Calculated properties

[revPBE] ScGa2AlN4 (P-42m): directionally averaged hole effective mass (harmonic mean) = 1.681 mₑ
[DFT (PBE)] alpha-GaPO4 (P3121) (remark: doubtful): directionally averaged hole effective mass (harmonic mean) = 6.789 mₑ
[AM05] SiO2 (P6422) (remark: doubtful): directionally averaged hole effective mass (harmonic mean) = 3.008 mₑ
[DFT (PBE)] Ti3SiO8 (C2/m), fixed Sn3SiO8 cell: directionally averaged hole effective mass (harmonic mean) = 2.145 mₑ
[r²SCAN+rVV10] Cr2WMoS8 (P3m1) (remark: doubtful: the gap is so narrow that the bands may be inverted): directionally averaged hole effective mass (harmonic mean) = 1.087 mₑ
[LAK] MgSnO2 (Imma), uniaxial strain ε = -2.4% along [010] (remark: doubtful): directionally averaged hole effective mass (harmonic mean) = 0.859 mₑ
[DFT (PBE)] HfGe2SiO8 (Imm2), P = 4 GPa: directionally averaged hole effective mass (harmonic mean) = 1.522 mₑ
[GFN1-xTB (tight binding)] GeSi2N4 (P21/m), +4.5% shear strain between [010] and [100]: directionally averaged hole effective mass (harmonic mean) = 2.074 mₑ, strain energy per atom = 4.365 meV per atom, τ_shear = 2.629 GPa
[DFT (PBEsol)] cubic CsGeBr3 (Pm-3m): directionally averaged hole effective mass (harmonic mean) = 0.032 mₑ, VRH shear modulus G = 14.77 GPa, VRH-averaged elastic modulus E = 37.40 GPa, C11 = 58.24 GPa, C12 = 10.80 GPa
[DFT (r2SCAN)] InGaAlN3 (Imm2): directionally averaged hole effective mass (harmonic mean) = 0.434 mₑ
[r²SCAN+D3(BJ)] Ge2O3H2 (R-3): directionally averaged hole effective mass (harmonic mean) = 2.458 mₑ
[DFT (r2SCAN)] AgBF4 (Cmcm), fixed NaBF4 cell (remark: doubtful): directionally averaged hole effective mass (harmonic mean) = 7.842 mₑ
[DFT (PBE)] H4AsF (P63mc) (remark: doubtful): directionally averaged hole effective mass (harmonic mean) = 4.108 mₑ
[AM05] CsLuTi2O6 (Amm2), at 6 GPa: directionally averaged hole effective mass (harmonic mean) = 1.374 mₑ
[DFT (LDA)] Li2LuCl5 (I4/m), -1.5% uniaxial strain along [110] (remark: doubtful): directionally averaged hole effective mass (harmonic mean) = 1.108 mₑ
[GFN1-xTB (tight binding)] ordered Hf0.25Ti0.75O2 (C2/m), strained +2.25% in shear between [100] and [010]: directionally averaged hole effective mass (harmonic mean) = 0.833 mₑ, strain energy per atom = 1.430 meV per atom, τ_shear = 2.104 GPa
[DFT (PBEsol)] Ga3Al4P2As5 (Cm): directionally averaged hole effective mass (harmonic mean) = 0.203 mₑ
[DFT (PBEsol)] SrMg2As2 (P-3m1): directionally averaged hole effective mass (harmonic mean) = 0.237 mₑ
[PW91] Sr2ScTaO6 (P4/mmm): directionally averaged hole effective mass (harmonic mean) = 1.458 mₑ
[DFT (PBE)] SnGe2SiO8 (Cmm2): directionally averaged hole effective mass (harmonic mean) = 1.392 mₑ
[DFT (LDA)] In4ScAl3N8 (Cm): directionally averaged hole effective mass (harmonic mean) = 0.483 mₑ
[DFT (LDA)] alpha-MoO3 (Pnma): directionally averaged hole effective mass (harmonic mean) = 1.569 mₑ
[DFT (PBEsol)] Cu4In3GaO8 (C2/m) (remark: doubtful): directionally averaged hole effective mass (harmonic mean) = 3.226 mₑ
[DFT (r2SCAN)] Ba2ScTaO6 (Pmm2), uniaxial strain ε = +3% along [100] (remark: doubtful): directionally averaged hole effective mass (harmonic mean) = 1.790 mₑ